DFT results

Na2Sn3Br8 [P-4m2] / r2SCAN+rVV10 / net spin moment 0.00 μ_B/atom
Cs3ReO5 [Cmcm] / r2SCAN+rVV10 / ΔH_f -2.03 eV atom⁻¹
Sc4Ir7Sn6 [Im-3m] / PBE / net spin moment 0.00 μ_B/atom
AlN4Cl3 [C2/c] / r2SCAN+D4 / ΔH_f -0.87 eV atom⁻¹
RaNi2Sb2 [C2/m] / PBEsol+DMFT at 600 K with a fixed double counting, paramagnetic / DMFT bandgap E_g in the PM phase 0.0 eV / mass enhancement m*/m from DFT+DMFT 1.2 / coefficient of the T-linear electronic heat capacity per formula unit in DMFT 10.1 mJ/(mol K²) / largest instantaneous local magnetic moment along one axis from DMFT 0.97 μB / largest long-lived local moment of the paramagnet along a single axis from dynamical mean-field theory 0.1 μB
HgHfSe2 [R-3m] / r2SCAN / mean atomic volume 28.3 Å³/atom
ZnNH [Cc] / G₀W₀@r2SCAN, before the exciton / calculated G0W0 band gap without excitonic effects 2.51 eV
NaBaTa2O6 [P4/mmm] / r2SCAN / net spin moment 0.00 μ_B/atom
Cs3NiO4 [I-42m] / r2SCAN / largest atom-resolved magnetic moment 1.35 μB / J_s 0.19 T
Pb2Th5O12 [I4/mmm] / PBEsol / net spin moment 0.00 μ_B/atom
Na6MgSe4 [P63mc] / r2SCAN / ΔH_f -1.31 eV atom⁻¹
AgAuF6 [R-3m] / r2SCAN / net spin moment 0.00 μ_B/atom